r2SCAN with spin–orbit coupling run on NaLiMgSe2 [P3m1] finished: valence split off energy = 0.32 eV, valence spin splitting = 0.00 meV, conduction spin splitting = 0.00 meV
r2SCAN with spin–orbit coupling run on NaCl finished: valence split off energy = 0.13 eV, valence spin splitting = 0.00 meV, valence spin splitting coefficient α = 0.00 eV Å, conduction spin splitting = 0.00 meV, conduction spin splitting coefficient α = 0.00 eV Å
r2SCAN with spin–orbit coupling run on ordered MgTe0.5Se0.5 [I-42d] finished: valence split off energy = 0.65 eV, valence spin splitting = 0.00 meV, conduction spin splitting = 0.00 meV
r2SCAN with spin–orbit coupling run on NaCl-type RaS finished: valence split off energy = 0.61 eV, valence spin splitting = 0.00 meV, valence spin splitting coefficient α = 0.00 eV Å, conduction spin splitting = 0.00 meV, conduction spin splitting coefficient α = 0.00 eV Å
r2SCAN with spin–orbit coupling run on AgAlGeTe4 [I-4] finished: valence split off energy = 0.71 eV, valence spin splitting = 0.00 meV, valence spin splitting coefficient α = 0.13 eV Å, conduction spin splitting = 0.00 meV, conduction spin splitting coefficient α = 0.11 eV Å
r2SCAN with spin–orbit coupling run on Cu2BeSnTe4 [I-4] finished: valence split off energy = 0.54 eV, valence spin splitting = 0.00 meV, valence spin splitting coefficient α = 0.10 eV Å, conduction spin splitting = 16 meV, conduction spin splitting coefficient α = 0.63 eV Å
r2SCAN with spin–orbit coupling run on KSrYWO6 [F-43m] finished: valence split off energy = 0.018 eV, valence spin splitting = 0.00 meV, conduction spin splitting = 0.00 meV
r2SCAN with spin–orbit coupling run on Sc2Se3 [R-3] finished: valence split off energy = 0.43 eV, valence spin splitting = 0.00 meV, valence spin splitting coefficient α = 0.00 eV Å, conduction spin splitting = 0.00 meV, conduction spin splitting coefficient α = 0.00 eV Å
r2SCAN with spin–orbit coupling run on TaMnIrGa [F-43m] finished: valence split off energy = 0.039 eV, valence spin splitting = 0.00 meV, conduction spin splitting = 0.00 meV
r2SCAN with spin–orbit coupling run on ordered CdSe0.25S0.75 [Pmn2_1] finished: valence split off energy = 0.13 eV, valence spin splitting = 0.00 meV, conduction spin splitting = 0.00 meV
r2SCAN with spin–orbit coupling run on K2NaIrF6 [I4/m] finished: valence split off energy = 0.75 eV, valence spin splitting = 0.00 meV, valence spin splitting coefficient α = 0.00 eV Å, conduction spin splitting = 0.00 meV, conduction spin splitting coefficient α = 0.00 eV Å
r2SCAN with spin–orbit coupling run on K3SbS4 [I-43m] finished: valence split off energy = 0.041 eV, valence spin splitting = 0.00 meV, conduction spin splitting = 0.00 meV
r2SCAN with spin–orbit coupling run on Y2HgS4 [Fd-3m] finished: valence split off energy = 0.054 eV, valence spin splitting = 0.00 meV, valence spin splitting coefficient α = 0.00 eV Å, conduction spin splitting = 0.00 meV, conduction spin splitting coefficient α = 0.00 eV Å
r2SCAN with spin–orbit coupling run on Li2CdI4 [I-4] finished: valence split off energy = 0.93 eV, valence spin splitting = 0.00 meV, conduction spin splitting = 0.00 meV, conduction spin splitting coefficient α = 0.09 eV Å
r2SCAN with spin–orbit coupling run on HgInGaSe4 [I-4] finished: valence split off energy = 0.36 eV, valence spin splitting = 0.00 meV, conduction spin splitting = 0.00 meV
r2SCAN with spin–orbit coupling run on Li2BaSrAsP [P3m1] finished: valence split off energy = 0.19 eV, valence spin splitting = 0.00 meV, conduction spin splitting = 0.00 meV
r2SCAN with spin–orbit coupling run on Sr8As5I [I-4] finished: valence split off energy = 0.25 eV, valence spin splitting = 0.00 meV, conduction spin splitting = 0.00 meV
r2SCAN with spin–orbit coupling run on YCuTe2 [P3m1] finished: valence split off energy = 0.65 eV, valence spin splitting = 0.00 meV, conduction spin splitting = 0.00 meV
r2SCAN with spin–orbit coupling run on CdSnP2 chalcopyrite finished: valence split off energy = 0.078 eV, valence spin splitting = 0.00 meV, conduction spin splitting = 0.00 meV
r2SCAN with spin–orbit coupling run on In2Sn2O7 [Fd-3m] finished: valence split off energy = 0.023 eV, valence spin splitting = 0.00 meV, valence spin splitting coefficient α = 0.00 eV Å, conduction spin splitting = 0.00 meV, conduction spin splitting coefficient α = 0.00 eV Å
r2SCAN with spin–orbit coupling run on LaNiBi [F-43m] finished: valence split off energy = 0.46 eV, valence spin splitting = 0.00 meV, conduction spin splitting = 34 meV
r2SCAN with spin–orbit coupling run on Cs2PdF6 [Fm-3m] finished: valence split off energy = 0.11 eV, valence spin splitting = 0.00 meV, valence spin splitting coefficient α = 0.00 eV Å, conduction spin splitting = 0.00 meV, conduction spin splitting coefficient α = 0.00 eV Å
r2SCAN with spin–orbit coupling run on TiMnRhSi [F-43m] finished: valence split off energy = 0.008 eV, valence spin splitting = 0.00 meV, conduction spin splitting = 0.00 meV
r2SCAN with spin–orbit coupling run on ordered Mg0.5Zn0.5Se [Pmn2_1] finished: valence split off energy = 0.37 eV, valence spin splitting = 0.00 meV, valence spin splitting coefficient α = 0.12 eV Å, conduction spin splitting = 0.00 meV
r2SCAN with spin–orbit coupling run on CaBeSbH [P3m1] finished: valence split off energy = 0.52 eV, valence spin splitting = 0.00 meV, conduction spin splitting = 0.00 meV
r2SCAN with spin–orbit coupling run on CaMg2AsP [P3m1] finished: valence split off energy = 0.19 eV, valence spin splitting = 0.00 meV, valence spin splitting coefficient α = 0.09 eV Å, conduction spin splitting = 0.00 meV
r2SCAN with spin–orbit coupling run on Rb3HTe [Pm-3m] finished: valence split off energy = 0.68 eV, valence spin splitting = 0.00 meV, valence spin splitting coefficient α = 0.00 eV Å, conduction split off energy = 0.003 eV, conduction spin splitting = 0.00 meV
r2SCAN with spin–orbit coupling run on FrNaCdSe2 [I-4m2] finished: valence split off energy = 0.44 eV, valence spin splitting = 0.00 meV, conduction spin splitting = 0.00 meV, conduction spin splitting coefficient α = 0.06 eV Å
r2SCAN with spin–orbit coupling run on BeSiAsP [I2_12_12_1] finished: valence split off energy = 0.19 eV, valence spin splitting = 0.00 meV, conduction spin splitting = 0.00 meV
r2SCAN with spin–orbit coupling run on Ba3InS4Cl [I4/mcm] finished: valence split off energy = 0.14 eV, valence spin splitting = 0.00 meV, valence spin splitting coefficient α = 0.00 eV Å, conduction spin splitting = 0.00 meV, conduction spin splitting coefficient α = 0.00 eV Å
r2SCAN with spin–orbit coupling run on Li2In2Se3S [C2] finished: valence split off energy = 0.32 eV, valence spin splitting = 0.00 meV, valence spin splitting coefficient α = 0.11 eV Å, conduction spin splitting = 0.00 meV, conduction spin splitting coefficient α = 0.11 eV Å
r2SCAN with spin–orbit coupling run on Ba2InSbO6 [Fm-3m] finished: valence split off energy = 0.018 eV, valence spin splitting = 0.00 meV, valence spin splitting coefficient α = 0.00 eV Å, conduction spin splitting = 0.00 meV, conduction spin splitting coefficient α = 0.00 eV Å